Simulation summary

Ga2O3 in C2/m, cleavage through a sheet of interstitial H in the (100) plane, β-gallia-type structure, axes b < c < a, β = 104°, 5.64 H per nm² or 1 per primitive cell of the plane, neutral cell, cut between atomic planes 1.83 Å apart, with O outermost on both sides | r²SCAN+rVV10 on r²SCAN geometries (remark: not checked against measurements) | segregation energy per H atom from the bulk to the relaxed fracture surface (negative for an embrittler) -0.69 eV | relaxed (W_sep − W_sep,pure)/W_sep,pure -35.2 % | Griffith work of fracture after relaxation (both fracture surfaces together) 1.157 J/m²